According to r2SCAN, against HSE06's band edges, a potassium atom occupying a zinc lattice site in zincite (ZnO) has an acceptor CTL w.r.t. VBM of 0.57 eV, a depth of the defect's deepest level from the nearer band edge of 0.57 eV, a defect-related photoluminescence (PL) peak energy of 1.57 eV and a classical barrier for nonradiative carrier capture of 1.59 eV.

At the r2SCAN, against HSE06's band edges level, a gallium atom occupying a silicon lattice site in Zn2SiO4 (Pbca) shows an acceptor CTL w.r.t. VBM of 1.69 eV and a depth of the defect's deepest level from the nearer band edge of 1.69 eV.

At the a hydrogen-like model (on r2SCAN+rVV10's band mass) level, fluorine at an interstitial site in CdSnAsP (I2_12_12_1) (remark: a hydrogen-like estimate) shows an acceptor CTL w.r.t. VBM of 0.03 eV and a depth of the defect's deepest level from the nearer band edge of 0.03 eV.

At the a hydrogen-like model (on r2SCAN's band mass) level, a lithium atom occupying a zinc lattice site in CdZnSi2As4 (I-4) (remark: a hydrogen-like estimate) shows an acceptor CTL w.r.t. VBM of 0.03 eV and a depth of the defect's deepest level from the nearer band edge of 0.03 eV.

At the a hydrogen-like model (on r2SCAN+rVV10's band mass) level, a sodium atom occupying a strontium lattice site in Sr4Bi2O (I4mm) (remark: a hydrogen-like estimate) shows an acceptor CTL w.r.t. VBM of 0.01 eV and a depth of the defect's deepest level from the nearer band edge of 0.01 eV.

At the a hydrogen-like model (on r2SCAN's band mass) level, the copper vacancy in α-BaCu2Se2 (remark: a hydrogen-like estimate) shows an acceptor CTL w.r.t. VBM of 0.03 eV and a depth of the defect's deepest level from the nearer band edge of 0.03 eV.

At the r2SCAN, against HSE06's band edges level, fluorine at an interstitial site in ordered In1.5Ga0.5O3 (Ia-3) shows an acceptor CTL w.r.t. VBM of 1.10 eV and a depth of the defect's deepest level from the nearer band edge of 1.10 eV.

At the r2SCAN+rVV10, against HSE06's band edges level, a copper atom occupying an indium lattice site in beta-InSe (P6_3/mmc) shows an acceptor CTL w.r.t. VBM of 0.54 eV, a depth of the defect's deepest level from the nearer band edge of 0.54 eV, a defect-related photoluminescence (PL) peak energy of 0.35 eV and a classical barrier for nonradiative carrier capture of 0.10 eV.

According to r2SCAN, against HSE06's band edges, a lithium atom occupying an aluminum lattice site in Al2CS (I-42d) has an acceptor CTL w.r.t. VBM of 1.60 eV, a depth of the defect's deepest level from the nearer band edge of 0.92 eV, a defect-related photoluminescence (PL) peak energy of 1.01 eV and a classical barrier for nonradiative carrier capture of 0.44 eV.

At the r2SCAN+rVV10, against HSE06's band edges level, a silver atom occupying a zinc lattice site in Zn3TeSe2 (Cc) shows an acceptor CTL w.r.t. VBM of 0.66 eV, a depth of the defect's deepest level from the nearer band edge of 0.66 eV, a defect-related photoluminescence (PL) peak energy of 1.46 eV and a classical barrier for nonradiative carrier capture of 3.43 eV.

At the r2SCAN, against HSE06's band edges level, Zn on In's site in calcite-type InBO3 (R-3c) shows an acceptor CTL w.r.t. VBM of 1.25 eV and a depth of the defect's deepest level from the nearer band edge of 1.25 eV.

At the a hydrogen-like model (on r2SCAN's band mass) level, Ga on Si's site in Zn2Si2SbAs3 (C2) (remark: a hydrogen-like estimate) shows an acceptor CTL w.r.t. VBM of 0.02 eV and a depth of the defect's deepest level from the nearer band edge of 0.02 eV.

At the r2SCAN, against HSE06's band edges level, a magnesium-on-aluminum antisite defect in MgGaAlO4 (P4_122) shows an acceptor CTL w.r.t. VBM of 1.58 eV and a depth of the defect's deepest level from the nearer band edge of 1.58 eV.

At the r2SCAN, against HSE06's band edges level, Cd on Si's site in NiSi64 (R-3m) shows an acceptor CTL w.r.t. VBM of 0.12 eV and a depth of the defect's deepest level from the nearer band edge of 0.12 eV.

According to r2SCAN, against HSE06's band edges, the molybdenum self-interstitial in β-MgMoO4 (C2/m) has an acceptor CTL w.r.t. VBM of 4.67 eV and a depth of the defect's deepest level from the nearer band edge of 2.45 eV.

According to r2SCAN+rVV10, against HSE06's band edges, chlorine at an interstitial site in As2O3 (P2_1) has an acceptor CTL w.r.t. VBM of 1.64 eV and a depth of the defect's deepest level from the nearer band edge of 1.64 eV.

According to r2SCAN+rVV10, against HSE06's band edges, a gold atom occupying a mercury lattice site in ordered Hg0.25Zn0.75Se (Pmn2_1) has an acceptor CTL w.r.t. VBM of 0.70 eV, a depth of the defect's deepest level from the nearer band edge of 0.70 eV, a defect-related photoluminescence (PL) peak energy of 0.81 eV and a classical barrier for nonradiative carrier capture of 0.94 eV.

At the r2SCAN+rVV10, against HSE06's band edges level, V on Al's site in Al4Sb3As (P-43m) shows an acceptor CTL w.r.t. VBM of 1.00 eV and a depth of the defect's deepest level from the nearer band edge of 0.42 eV.

At the a hydrogen-like model (on r2SCAN+rVV10's band mass) level, a nitrogen atom occupying a tellurium lattice site in Cd2ZnTe3 (Cc) (remark: a hydrogen-like estimate) shows an acceptor CTL w.r.t. VBM of 0.05 eV and a depth of the defect's deepest level from the nearer band edge of 0.05 eV.

According to r2SCAN, against HSE06's band edges, Mg on Al's site in wurtzite AlN (P63mc) has an acceptor CTL w.r.t. VBM of 1.00 eV and a depth of the defect's deepest level from the nearer band edge of 1.00 eV.

According to r2SCAN, against HSE06's band edges, Li on Zn's site in Ag2Zn(CO3)2 (R-3) has an acceptor CTL w.r.t. VBM of 1.02 eV and a depth of the defect's deepest level from the nearer band edge of 1.02 eV.

According to r2SCAN, against HSE06's band edges, a tin atom occupying a vanadium lattice site in ilmenite-type CuVO3 (R-3) has an acceptor CTL w.r.t. VBM of 0.20 eV and a depth of the defect's deepest level from the nearer band edge of 0.20 eV.

According to r2SCAN+rVV10, against HSE06's band edges, an arsenic atom occupying a tellurium lattice site in Mg2Cd3TeS4 (I-4m2) has an acceptor CTL w.r.t. VBM of 0.88 eV and a depth of the defect's deepest level from the nearer band edge of 0.88 eV.

According to r2SCAN, against HSE06's band edges, interstitial F in Bi4Si3O12 (I-43d) has an acceptor CTL w.r.t. VBM of 0.91 eV and a depth of the defect's deepest level from the nearer band edge of 0.91 eV.

According to a hydrogen-like model (on r2SCAN+rVV10's band mass), a sodium atom occupying a zinc lattice site in ordered Cd0.5Zn0.5Te (I-42d) (remark: a hydrogen-like estimate) has an acceptor CTL w.r.t. VBM of 0.05 eV and a depth of the defect's deepest level from the nearer band edge of 0.05 eV.

At the r2SCAN, against HSE06's band edges level, a silver-on-zinc antisite defect in AgZn3GaS5 (P1) shows an acceptor CTL w.r.t. VBM of 0.66 eV and a depth of the defect's deepest level from the nearer band edge of 0.66 eV.

According to r2SCAN+rVV10, against HSE06's band edges, a platinum atom occupying a copper lattice site in Cu3Ga3Te4Se2 (C2) has an acceptor CTL w.r.t. VBM of 0.72 eV, a depth of the defect's deepest level from the nearer band edge of 0.59 eV, a defect-related photoluminescence (PL) peak energy of 0.65 eV and a classical barrier for nonradiative carrier capture of 1.51 eV.

At the r2SCAN, against HSE06's band edges level, the lithium vacancy in ordered Cs0.5Li0.5Cl (P4/nmm) shows an acceptor CTL w.r.t. VBM of 1.93 eV and a depth of the defect's deepest level from the nearer band edge of 1.93 eV.

According to r2SCAN+rVV10, against HSE06's band edges, a sodium atom occupying a tin lattice site in K2SnSe2 (P2_1/c) has an acceptor CTL w.r.t. VBM of 0.82 eV and a depth of the defect's deepest level from the nearer band edge of 0.82 eV.

At the r2SCAN+rVV10, against HSE06's band edges level, an arsenic atom occupying a tellurium lattice site in Mg2CdZn2Te5 (I-4m2) shows an acceptor CTL w.r.t. VBM of 0.52 eV and a depth of the defect's deepest level from the nearer band edge of 0.52 eV.

According to a hydrogen-like model (on r2SCAN's band mass), a silver atom occupying a zinc lattice site in Cu2ZnSiTe3S (Cm) (remark: a hydrogen-like estimate) has an acceptor CTL w.r.t. VBM of 0.03 eV and a depth of the defect's deepest level from the nearer band edge of 0.03 eV.

According to r2SCAN+rVV10, against HSE06's band edges, Bi on Te's site in ZnTe (P6422) has an acceptor CTL w.r.t. VBM of 0.09 eV and a depth of the defect's deepest level from the nearer band edge of 0.09 eV.